First-principles data

Crystal  Symmetry  System  Functional  Result
ordered MgGe₀.₅Sn₀.₂₅Si₀.₂₅N₂  C2  -  HSE06  avg. distance from Si to its 4 NNs 1.775 Å; avg. distance from Sn to its 4 NNs 2.027 Å
vacancy-ordered double perovskite Cs₂TeBr₆  Fm3̄m  neutral tellurium vacancy defect, supercell size: 36 atoms, reference: pure elements  GGA-PBEsol  ΔE_f 3.5 eV
La2ScIr4Sb3  C222  Ag substituting for Ir (site 1 of 3), 1 in 12  SevenNet-0 (machine-learned potential)  substitution energy E_sub 0.7 eV
MgYAu₂Zn₂(112̄0)  P3̄m1  8.9 Å thin film  HSEsol  density of states N(E) averaged over approximately E_F ± 0.2 eV 0.405 states/eV per atom